First-principles data

HSE06 on r2SCAN+rVV10 geometries gives Hf0.5Zr0.5O2 (Pca2₁) doped with Sn at 12.5% of the cation sublattice (stress-free, one quasi-random Hf14Zr14Sn4O64 cell, uniform polarization reversal through the tetragonal structure) (remark: the tetragonal structure is no minimum here, so the path may pass by others) a computed band-gap energy (at the transition state) of 5.33 eV.
rev-vdW-DF2 predicts that the reaction Ru(dmpd)2* + O* → Ru(CH3C(CH)CHC(CH2)CH3)(dmpd)* + OH* on Ru(0001) (dmpd: 2,4-dimethylpentadienyl) (remark: this method missed its lab check; a lower path, on which other bonds change too, may exist) has an ETS − EIS, with the reactants adsorbed separately as the initial state of 1.14 eV.
GGA-PBEsol predicts that polar orthorhombic (Pca21) ZrO2 with Sr on 3.12% of the cation sites and compensating vacancies on 1.56% of the O sites (stress-free, one quasi-random Zr31SrO63 cell, uniform polarization reversal through the tetragonal structure) (remark: the same calculation in r2SCAN+rVV10 missed its lab check; real films switch at far lower fields) has a homogeneous-switching coercive field from the path's steepest slope, forward of 8.0 MV/cm and a backward intrinsic coercive field (maximum-slope estimate from the switching path) of 4.9 MV/cm.
HSE06-D3(BJ)//r2SCAN+rVV10 with a ωB97M-V cluster correction gives the reaction O-Si(OEt)3* + H → O-Si(OEt)2(OCHMe)* + H2 (hydrogen abstraction by a radical; following O-H* + Si(OEt)4 → O-Si(OEt)3* + EtOH; the grafted Si is bonded to one O of the surface) on α-cristobalite SiO2(101) with a single-silanol density of 4.9 nm⁻² (1.63 nm² cell) (remark: not checked against measurements) an activation energy from the adsorbed state of 0.28 eV, a transition-state energy relative to the separated reactants of 0.37 eV, a backward activation energy from the adsorbed product complex of 0.61 eV and an overall barrier Eb (biggest climb from any state to a downstream state, up to and including desorption) of 0.37 eV.
rev-vdW-DF2 gives Al(CH3)3 adsorbed on the Cp-precovered, Al/Ni-terminated NiAl(110) surface (1.8 Cp/nm²) (1.64 nm² cell) (remark: this method missed its lab check on clean surfaces) an adsorption energy, with more negative values meaning stronger binding of -0.89 eV.
optB88-vdW//rev-vdW-DF2 gives the reaction CCN* → CN* + C* on Ir(111) (remark: the same calculation in rev-vdW-DF2 missed its lab check) an activation barrier relative to the adsorbed reactant of 1.28 eV.
PBE0-D3(BJ)/SMD//B3LYP-D4 predicts that the aqueous oxidation of the Ge-H bond of Ge(OH)3-H by HO2⁻ (3 further explicit waters, etchant at 1 mol/L, multistep oxidation) (remark: this method missed its lab check; the change with temperature is unreliable; ωB97M-V's barriers for Ge and SiGe are far above those from measured etch rates) has a base-10 logarithm of the per-bond Eyring rate in s⁻¹ at 80 °C and an etchant concentration of 1 mol L⁻¹ of -0.3.
rev-vdW-DF2//r2SCAN+rVV10 predicts that the reaction H(surface) + HBr(g) → Br(surface) + H2(g) on H-terminated Si(110) surface, one H atop each top Si atom, after Br substitution of 9.6 H nm⁻² (1.25 nm² cell) (remark: r2SCAN+rVV10 missed its lab check on metals; a rebuilt layer, which a real surface needn't reach) has a ΔEr averaged over coverage from 0 to this value of -0.63 eV and an interval-averaged reaction energy (coverage from 7.2/nm² to the current coverage) of -0.39 eV.
ωB97M-V with measured sublimation enthalpies and rev-vdW-DF2's formation energy of the solid predicts that the reaction 1/2 [NiCl2]2(g) + 2 SiH2I2(g) → NiSi(s) + SiCl2(g) + 2 H2(g) + 2 I2(g) (remark: this method missed its lab check) has a ΔHr at 298 K of 1.05 eV.
HSE06-D3(BJ)//r2SCAN+rVV10 gives the reaction Mo(CO)6 → Mo(CO)5* + CO at a full inhibitor layer of methanethiol (bound by MeSH + OH* → CH3S* + H2O; 4.5 per nm²) on amorphous Al2O3 with 7.2 OH per 100 Å² of surface (1.11 nm² cell) (remark: not checked against measurements; from a constrained structure, not a true saddle; one patch of a glass that a learned potential made; the slab has a lower form) a transition-state energy relative to the separated reactants of 2.18 eV and an activation barrier from the adsorbed state of 2.97 eV.
PBEsol on rescaled r2SCAN geometries predicts that S at a vacancy trap on the Al sublattice of IrAl (space group #221) (S next to 6 Ir and 2 Al, including the vacancy's formation, S taken from H2S with release of H2, removed Al referred to the pure element) (remark: not checked against measurements; the real crystal is probably full of vacancies, unlike this ideal one) has a solution energy E_sol excluding zero-point energy of 4.44 eV and an impurity solution energy after r2SCAN zero-point correction of 4.35 eV.
HSE06 on r2SCAN+rVV10 geometries gives germanium-doped ZrO2, antipolar orthorhombic phase (Pbca), dopant concentration 6.25% of cation sites (clamped to the polar phase's (111) plane at -1% biaxial strain, in its own lowest orientation, one quasi-random Zr30Ge2O64 cell) (remark: not checked against measurements) an energy above the polar Pca2_1 film of 19.7 meV per formula unit.
rev-vdW-DF2 predicts that CH3NHC* on Cu(111) (remark: this method missed its lab check) has an E_f [CH4(g)/NH3(g)/H2(g) reference] of 3.01 eV.
HISS predicts that missing O atom near the interface of amorphous Al2O3 with amorphous In3GaZn2O8 (2.1 Å into the amorphous Al2O3 from interface 2, at a site bonded to 2 Al) (remark: one site in one model; not converged with the cell's size; a lower structure may be missing; the same calculation in HSE06 missed its lab check) has an effective correlation energy U for defect charge q = +1 of -1.65 eV.
r2SCAN meta-GGA gives a V_In center in zincblende indium(III) phosphide (net spin 1 μB at charge -2 and 0 μB at charge -3) (remark: such values missed their lab check) an energy of the effective phonon mode at charge -2, 1D configuration coordinate for the -2/-3 transition of 10 meV, an E(q = -3, Req of q = -2) − E(q = -3, Req of q = -3) of 0.31 eV, a SHR in charge state -3, from the geometry of charge state -2 of 23 and an energy of the effective phonon mode at charge -3, 1D configuration coordinate for the -2/-3 transition of 13 meV.
scalar-relativistic r2SCAN gives an isolated pair of neutral Pd and Ta atoms (lowest electronic state found, the interaction energy over the bare nuclei's repulsion) (remark: not checked against measurements; lacks spin-orbit coupling, which matters here) a V(r)/[Z₁Z₂e²/(4πε₀r)] at a separation of 1.8 Å of 1.83e-05, a V(r)/[Z₁Z₂e²/(4πε₀r)] at a separation of 2 Å of -9.99e-05 and a V(r)/[Z₁Z₂e²/(4πε₀r)] at a separation of 2.2 Å of -0.000147.